DFT results

Q: What does GGA-PBEsol give for marcasite-type iron diselenide [Pnnm, no. 58] (at 6 gigapascals)?
A: The longest Fe bond length in the first coordination shell is 2.316 Å and the ΔV/V is -3.854 %.